Computed values

- MgRuP (No. 62): DFT (r2SCAN) mass density 5.94 g cm⁻³, energy above the convex hull of competing phases -36 meV per atom, atomization energy per atom 4.49 eV per atom, Fermi-level density of states 0.40 per eV per atom
- Ba35ZnO36 (No. 1): r²SCAN0 mass density 6.21 g cm⁻³, energy above the convex hull of competing phases 41 meV per atom
- Lu3NiRh2 (P4/mmm): DFT (r2SCAN) mass density 11.99 g cm⁻³, energy above the convex hull of competing phases 20 meV per atom, atomization energy per atom 5.56 eV per atom, Fermi-level density of states 0.45 per eV per atom
- RbF·H2O (Cm): r²SCAN+rVV10 mass density 2.89 g cm⁻³, energy above the convex hull of competing phases 16 meV per atom, atomization energy per atom 3.67 eV per atom
- Cs2PdTe2 (No. 71): r²SCAN+rVV10 mass density 5.52 g cm⁻³, energy above the convex hull of competing phases -23 meV per atom, atomization energy per atom 3.18 eV per atom
- CaLu2ZrSeS5 (No. 1): r²SCAN+rVV10 mass density 4.83 g cm⁻³, energy above the convex hull of competing phases 18 meV per atom, atomization energy per atom 5.71 eV per atom
- LiGeSe2 (No. 14): r²SCAN+D4 mass density 3.99 g cm⁻³, energy above the convex hull of competing phases 40 meV per atom [expt.: LiGeSe2 (triclinic): density = 4.255 g/cm³ (X-ray density)]
- Zr4O2N3 (No. 164): DFT (r2SCAN) mass density 6.26 g cm⁻³, atomization energy per atom 7.16 eV per atom, Fermi-level density of states 0.321 per eV per atom
- TaW2Mo2 (I4/mmm): DFT (r2SCAN) mass density 15.23 g cm⁻³, energy above the convex hull of competing phases -5 meV per atom, atomization energy per atom 7.15 eV per atom, Fermi-level density of states 0.30 per eV per atom
- Zr2In2Si3Te (No. 63): r²SCAN+rVV10 mass density 6.23 g cm⁻³, energy above the convex hull of competing phases 30 meV per atom, atomization energy per atom 4.86 eV per atom, Fermi-level density of states 0.24 per eV per atom
- CsGdRu4Si4 (No. 123): DFT (r2SCAN) mass density 6.43 g cm⁻³, energy above the convex hull of competing phases 130 meV per atom, atomization energy per atom 5.46 eV per atom, Fermi-level density of states 0.49 per eV per atom
- CaGa2O4 (P21/c): DFT (r2SCAN) mass density 4.43 g cm⁻³, energy above the convex hull of competing phases 7 meV per atom, atomization energy per atom 5.15 eV per atom
- LaSCl (No. 166): r²SCAN+rVV10 mass density 3.98 g cm⁻³, energy above the convex hull of competing phases 92 meV per atom, atomization energy per atom 5.47 eV per atom [expt.: LaSCl (orthorhombic, α-CeSI type, Pbca): density = 4.16 g/cm³ (X-ray density, X-ray powder diffraction)]
- CsCo3Ge4 (No. 166): r²SCAN+rVV10 mass density 6.57 g cm⁻³, energy above the convex hull of competing phases 115 meV per atom, atomization energy per atom 4.07 eV per atom, Fermi-level density of states 0.32 per eV per atom
- ZnAl3GeN5 (No. 4): DFT (r2SCAN) mass density 4.45 g cm⁻³, energy above the convex hull of competing phases 3 meV per atom, atomization energy per atom 5.12 eV per atom
- KB5C (No. 99): DFT (r2SCAN) mass density 2.49 g cm⁻³, energy above the convex hull of competing phases -57 meV per atom, atomization energy per atom 5.83 eV per atom